We ran r²SCAN on monoclinic In$_{6}$PSb$_{5}$ (C2, monoclinic) and found that its minimum distance between any two atoms is 2.594 Å.
We ran GGA-PBEsol on Gd2Ge2O7 (C2/m) and found that its minimum distance between any two atoms is 1.754 Å.
We ran r²SCAN on monoclinic Mn$_{2}$Zn$_{5}$ (C2/c, monoclinic) (remark: not the ground state) and found that its minimum distance between any two atoms is 2.670 Å.
When Tl2ZrBr6 (C2/m) is calculated with HSE06, the minimum distance between any two atoms is 2.621 Å.
When Sr3NiAu (C2/m) is calculated with r²SCAN, the minimum distance between any two atoms is 2.236 Å.
When CaLa2Ru (C2/m) is calculated with r²SCAN, the minimum distance between any two atoms is 2.669 Å.
We ran r²SCAN on monoclinic VMo$_{2}$ (P2$_{1}$/m, monoclinic) and found that its minimum distance between any two atoms is 2.574 Å.
When GaAlN2 (Cm) is calculated with r²SCAN, the minimum distance between any two atoms is 1.882 Å.
We ran HSE06 on BeZnS2 (Cm) and found that its minimum distance between any two atoms is 2.092 Å.
When cubic Cr(0 0 1) surface (Pm-3n, cubic) (6.2 Å slab) is calculated with r²SCAN (remark: doubtful), the minimum distance between any two atoms is 2.088 Å.
We ran HSE06 on tetragonal NaBH$_{4}$(1 1 0) surface (P4$_{2}$/nmc, tetragonal) (9.0 Å slab) and found that its minimum distance between any two atoms is 1.220 Å.
When monoclinic MgCdSeTe (Cc, monoclinic) is calculated with HSE06, the minimum distance between any two atoms is 2.585 Å.
We ran r²SCAN on monoclinic Zr$_{2}$CoGa (P2$_{1}$/m, monoclinic) and found that its minimum distance between any two atoms is 2.560 Å.
When La8AgSn2 (C2/m) is calculated with r²SCAN, the minimum distance between any two atoms is 3.138 Å.
When monoclinic Ba$_{2}$Ca$_{3}$Ag$_{2}$ (C2/m, monoclinic) is calculated with r²SCAN, the minimum distance between any two atoms is 3.109 Å.
When monoclinic W$_{6}$Ag (C2/m, monoclinic) is calculated with r²SCAN, the minimum distance between any two atoms is 2.694 Å.
When monoclinic Fe$_{7}$Ga$_{3}$ (C2/m, monoclinic) is calculated with r²SCAN, the minimum distance between any two atoms is 2.534 Å.
When monoclinic Pb$_{3}$SeTe$_{2}$ (C2/c, monoclinic) is calculated with r²SCAN, the minimum distance between any two atoms is 3.107 Å.
We ran r²SCAN on TaO2 (P21/c) and found that its minimum distance between any two atoms is 1.949 Å.
When monoclinic LiBeN (P2$_{1}$/c, monoclinic) is calculated with HSE06, the minimum distance between any two atoms is 1.615 Å.
When monoclinic TiWNi$_{2}$Si$_{2}$ (P2$_{1}$/m, monoclinic) is calculated with r²SCAN, the minimum distance between any two atoms is 2.266 Å.
We ran r²SCAN on monoclinic Sc$_{4}$ZrRh (C2/m, monoclinic) and found that its minimum distance between any two atoms is 2.663 Å.
When Hf2Zr2Nb3N7 (C2/m) is calculated with r²SCAN, the minimum distance between any two atoms is 2.166 Å.
We ran r²SCAN on monoclinic Bi$_{5}$Sb$_{7}$(0 1 0) surface (Cm, monoclinic) (13.2 Å slab) (remark: doubtful: the cells may differ in a second way, such as a distortion that only some of them made, so their differences needn't come from the stated change) and found that its minimum distance between any two atoms is 2.897 Å.
When monoclinic GaAlTe$_{3}$ (Cc, monoclinic) is calculated with HSE06, the minimum distance between any two atoms is 2.551 Å.
We ran r²SCAN on TiAl6 (C2/m) and found that its minimum distance between any two atoms is 2.742 Å.
When monoclinic AgNiO$_{2}$ (C2/c, monoclinic) is calculated with r²SCAN, the minimum distance between any two atoms is 1.875 Å.
When monoclinic LaZrNbN$_{3}$ (P2$_{1}$/m, monoclinic) is calculated with r²SCAN, the minimum distance between any two atoms is 2.146 Å.
When monoclinic BaN$_{6}$ (P2$_{1}$/m, monoclinic) is calculated with HSE06, the minimum distance between any two atoms is 1.157 Å.
When Pt2Pd8Bi (C2/m) is calculated with r²SCAN, the minimum distance between any two atoms is 2.744 Å.
We ran r²SCAN on monoclinic Ti$_{5}$TaN$_{6}$ (C2/m, monoclinic) and found that its minimum distance between any two atoms is 2.101 Å.
When monoclinic Mo$_{3}$IrPt$_{2}$ (P2/m, monoclinic) is calculated with r²SCAN, the minimum distance between any two atoms is 2.688 Å.